DFT results

rev-vdW-DF2 predicts that an ordered monolayer of the thiol C11H22S (R-SH → RS* + ½ H2, R = undec-10-enyl) on bare (110)-oriented tungsten surface (3.54 molecules per square nanometre, with 1 in the computational cell) (remark: this kind of calculation missed its lab check) has a monolayer thickness d between the uppermost atoms of the uncoated substrate and of the molecules, neglecting H of 11.2 Å. r2SCAN meta-GGA gives an O atom (neighbours In at 2.10 Å (which has 5 O), In at 2.13 Å (5 O), In at 2.14 Å (5 O), Zn at 2.41 Å (5 O); 2.88 Å from the defect) at an O vacancy holding one H (charge +1; as H on metal; the missing O was bonded to 4 In; nearest metals In at 2.0 Å, In at 2.2 Å, In at 2.8 Å, In at 3.0 Å and In at 3.6 Å) in amorphous In-Zn oxide (In:Zn = 5:1) (remark: not checked against measurements; a learned potential made the glass; without the cell's charged background, about 0.2 eV higher per unit of positive charge; with the core hole its sign may differ) a ΔE_B(O 1s, initial state) with respect to the pristine-film O average of 0.14 eV and an O 1s binding energy shift without final-state effects, relative to the same atom in the absence of the defect of 0.27 eV. r²SCAN+rVV10 gives monoclinic (P21/c) HfO2 with Ti on 12.5% of the cation sites (clamped to the polar phase's (111) plane at -2% biaxial strain, in its own lowest orientation, one quasi-random Hf28Ti4O64 cell) (remark: the monoclinic phase is strongly distorted) a cell volume normalised by the number of cation sites of 33.57 Å³ and an average in-plane normal stress, (σ_1 + σ_2)/2, tension positive of -4.2 GPa. ωB97X-D3(BJ) predicts that gaseous InMe3(CO) (name: carbonyltrimethylindium) has a Hirshfeld charge of the indium atom of 0.51 e, a net Hirshfeld charge of each methyl (CH3) ligand of -0.22 e and a sum of Hirshfeld atomic charges over the CO ligand of 0.14 e. r²SCAN-D4//ωB97X-D3(BJ) predicts that dissociative ionization of gas-phase ScCl₃(OH₂) by electron impact to give ScCl₂(OH₂)⁺ + Cl + 2e⁻ (remark: not checked against measurements) has a 0 K thermochemical threshold energy of 11.47 eV. r2SCAN meta-GGA predicts that vacancy-compensated Co-doped ZrO₂ (monoclinic, P21/c) with 6.25% Co on cation sites and 3.12% vacancies on O sites (0 GPa, Zr₃₀Co₂O₆₂ quasirandom supercell, single configuration) has an orientationally averaged static dielectric constant, clamped cell of 19.6, a smallest principal component of the clamped static dielectric tensor of 16.5, an intermediate principal static dielectric constant at constant strain of 20.6 and a highest principal component of the static clamped-strain permittivity of 21.6. rev-vdW-DF2 gives solid Ti(C10H18P3)2 (C10H18P3 has SMILES CC(C)(C)c1p[p-]c(C(C)(C)C)p1) (molecular crystal, space group C2221, 2 formula units per primitive cell, an ordered model of a disordered crystal) a mean bond length ⟨d(Ti–P)⟩ of 2.541 Å, a mean bond length ⟨d(Ti–C)⟩ of 2.410 Å, a shortest intermolecular P···H distance of 2.82 Å, a shortest intermolecular C···H distance of 2.77 Å and a closest approach of hydrogen atoms in different molecules of 2.36 Å. RPA@PBEsol//r²SCAN+rVV10 gives the reaction HBr(g) → HBr(surface, split or whole) on initially bare monoclinic ZrO2(-111), after adsorbing 3.0 HBr per nm² (1.33 nm² cell) (remark: not checked against measurements; a rebuilt layer, which a real surface needn't reach) a mean reaction energy between zero coverage and this coverage of -1.84 eV. r2SCAN meta-GGA gives substitutional carbon on the nitrogen site in AlN (aluminum nitride) (total spin moment of 0 μB in the +3 charge state and 1 μB in the +2 charge state) (remark: one charge is never the lowest (negative U); the spin is unsure; one charge would lose its carrier to a band; such barriers missed their lab check, and real ones can be far lower) a classical barrier to hole trapping by the defect in charge state +2, from configuration-coordinate curves of 0.43 eV and a Marcus activation energy for hole capture by the defect in charge state +2 of 0.40 eV. ωB97M-V//ωB97X-D3(BJ) predicts that the gas-phase dissociative electron attachment e⁻ + GaMe(nBu) → Ga(nBu) + CH3⁻ (remark: not checked against measurements) has a 0 K thermochemical threshold energy of 1.38 eV. PBE0-D3(BJ)//ωB97X-D3(BJ) predicts that the gas-phase dissociative ionization e⁻ + InMeEt → InEt + CH3⁺ + 2 e⁻ (remark: not checked against measurements) has a 0 K thermochemical threshold energy of 11.17 eV. HSE06 hybrid DFT predicts that substitutional hydrogen on the nitrogen site in β-silicon nitride (space group P6₃/m, hexagonal) (N 2c site on the threefold axis, neutral charge state, H relaxed off-site) (remark: its small supercell probably lowers the symmetry) has a closest H···Si contact distance among Si atoms adjacent to H or to its site before relaxation of 1.42 Å, a d(H–Si) for the 2nd closest Si neighboring H or its starting site of 2.05 Å, a hydrogen–silicon separation (3rd closest Si atom neighbouring H or its initial position) of 2.14 Å, a closest H···N contact distance among N atoms adjacent to H or to its site before relaxation of 2.40 Å and a H–N distance for the 2nd to 3rd nearest N atoms among the neighbors of H and of its initial site of 2.48 Å. r²SCAN + SOC predicts that Ta₉Ni₂S₆ (space group P6̄2m, hexagonal) (crystal structure from r2SCAN) has a ballistic conductance per unit area across the (0001) plane of 0.226 ×10¹⁵ S/m², a ballistic conductance per unit area across the (101̄0) plane of 0.0665 ×10¹⁵ S/m², a ballistic conductance per unit area across the (112̄0) plane of 0.0669 ×10¹⁵ S/m² and a ballistic conductance per unit area across the (101̄1) plane of 0.213 ×10¹⁵ S/m². LAK with a full core hole on r²SCAN geometries gives an O atom (of a hydroxyl; neighbours Zn at 2.02 Å (which has 4 O), Ga at 2.14 Å (6 O), In at 2.28 Å (5 O); H at 0.972 Å; 0.97 Å from the defect) at interstitial H (charge +1; as a hydroxyl; nearest metals Zn at 2.4 Å, Zn at 2.5 Å, Ga at 2.6 Å, Zn at 2.7 Å and In at 2.7 Å) in In-Ga-Zn oxide (amorphous, 1:3:2 metal atomic ratio) (broadening of 1 eV, energy axis shifted so the ZnO peak matches experiment) (remark: not checked against measurements; a learned potential made the glass) an O K-edge absorption intensity at the top of peak 1 of 3 (as a cross section) of 1.23 Mb, an O K-edge absorption cross section at the 2nd of 3 peaks of 0.91 Mb and an O K-edge absorption cross section at the 3rd of 3 peaks of 0.56 Mb. r²SCAN+rVV10 predicts that one NH3 molecule in hydrogenated amorphous silicon carbonitride (SiCN:H) with 21% H (modelled as Si46N32C26H28) (at one cell's bottleneck, in a ring of 9 Si, 3 C and 6 N atoms, centred 1.9 Å from the nearest atom of the undisturbed glass, closest contact H to H 1.66 Å, at the transition state) (remark: the glass is a bond-switching model; for the intact gas, which may also react with the glass) has a net Bader charge on the molecule of -0.02 e, a maximum bond length in the molecule of 1.015 Å, a displacement of the most displaced atom of the amorphous host of 1.38 Å and a glass deformation energy E_def of 0.40 eV. r2SCAN meta-GGA gives an O atom (bonded to 2 In and 1 Zn; 3.83 Å from the defect) at interstitial H (charge +1; as a hydroxyl; nearest metals Zn at 2.3 Å, In at 2.4 Å, In at 2.5 Å, Zn at 2.6 Å and In at 3.0 Å) in In-Ga-Zn oxide (amorphous, 5:1:6 metal atomic ratio) (remark: such values missed their lab check; a learned potential made the glass) a C_Q(¹⁷O) of 5.08 MHz and an asymmetry parameter of the nuclear quadrupole interaction of 0.65. DD-PBE0 on r²SCAN geometries predicts that one Ru interstitial in porous carbon-doped oxide (SiCOH) with a methyl-to-Si ratio of 2/3 (average of the lowest-energy sites of the cells) (remark: not checked against measurements; the glass is a bond-switching model) has a transition level ε(2+/+) measured from the VBM of 3.44 eV, a transition level ε(+/0) measured from the VBM of 6.89 eV and a transition level ε(0/-) measured from the VBM of 7.48 eV. r²SCAN with semicore states predicts that an O atom (bonded to 3 In at 2.11 to 2.31 Å) in In-Ga-Zn oxide (amorphous, 5:1:3 metal atomic ratio) (quenched sample no. 1, free of defects) (remark: such values missed their lab check; a learned potential made the glass) has a C_Q(¹⁷O) of -3.03 MHz. ωB97X-D3(BJ) predicts that gaseous TaCl2Br3⁻ (doublet, anion of: tribromodichlorotantalum) has a lowest Hirshfeld spin population on a single Cl atom of 0.00, a highest Hirshfeld atomic spin density on any Cl atom of 0.07, a lowest Hirshfeld spin population on a single Br atom of 0.04 and a highest Hirshfeld atomic spin density on any Br atom of 0.06. harmonic transition-state theory on rev-vdW-DF2 predicts that the elementary step SiClF* → SiF* + Cl* on Si-terminated MoSi₂(101̄1) (hexagonal phase) (remark: this method missed its lab check on barriers; the surface itself rearranges) has a log10 k_fwd (s⁻¹) at 200 °C of 7.8, a log10 k_fwd (s⁻¹) at 300 °C of 8.6, a log10 k_fwd (s⁻¹) at 400 °C of 9.2 and a log10 of the reverse reaction rate per site in s⁻¹ at unit coverages and 300 °C of 5.9. HSE06 hybrid DFT gives a Ga atom (bonded to 4 O at 1.83 to 1.95 Å; at the interface) in a stack of amorphous Al₂O₃ film on amorphous InGaZn₄O₇ (remark: one small model of the interface) a q_Ga (IAO, ground state) of 1.13 e. rev-vdW-DF2 gives an adlayer of tmm on Ru(0001) (1.02 nm² cell, tmm: trimethylenemethane) (remark: a forced packing, past saturation; lies above a mixture of thinner and denser layers in rev-vdW-DF2) a work function at an adsorbate density of 4.9 nm⁻² of 4.46 eV and a layer-averaged Bader charge of the adsorbates at a surface density of 4.9 nm⁻² of -0.46 e. r2SCAN meta-GGA predicts that amorphous Ti₃₇Al₂₇C₃₆ with one added Y atom (inserted into the largest voids, then relaxed, average over sites) (remark: this method missed its lab check; a learned potential made the glass; some hops don't start from their lowest state; single hops understate the barrier to diffusion) has a lowest hopping barrier (single jump) of 1.81 eV and a solution energy at the easiest hop's saddle against bulk Y of 1.67 eV. HSE06 hybrid DFT predicts that HfO₂ in the tetragonal P42/nmc phase with 12.5% gallium and 12.5% niobium substitution on the cation sublattice (0 GPa, Hf₂₄Ga₄Nb₄O₆₄ quasirandom supercell, single configuration) (remark: not checked against measurements; the tetragonal cell is distorted, and is tetragonal only on average) has a short lattice constant of the pseudocubic cell of 5.009 Å, a second-longest pseudocubic lattice parameter of 5.032 Å and a length of the longest pseudocubic cell edge of 5.317 Å.